When the post-reactive complex for NbHF4 + SiH4 → NbH2F3 + SiH3F (ligand exchange, gas phase) (multiplicity: singlet) is calculated with ωB97X-D3(BJ), the distance between the Nb and F atoms whose bond is broken in the reaction is 2.36 Å, the Mayer bond order of the Nb–F bond broken in the reaction is 0.16, the distance between the Si and H atoms whose bond is broken in the reaction is 2.68 Å, the Mayer bond order of the Si–H bond broken in the reaction is 0.02, the Nb-H bond distance (bond that forms during the reaction) is 1.75 Å and the Mayer bond order (MBO) of the Nb–H bond created during the reaction is 0.94.
We ran ωB97X-D3(BJ) on the gas-phase protolysis Nb(NH2)2F3 + NH3 → Nb(NH2)3F2 + HF and found that its bond length r(Nb–F) (reactant 1, reacting bond) is 1.88 Å, its first-reactant Mayer bond order for the Nb–F bond that undergoes reaction is 0.97, its Hirshfeld atomic charge on niobium in reactant 1 is 1.02 e, its separation between the H and N atoms of the second reactant's reacting bond is 1.01 Å and its BO_Mayer(H–N) of the reacting bond in reactant 2 is 1.00.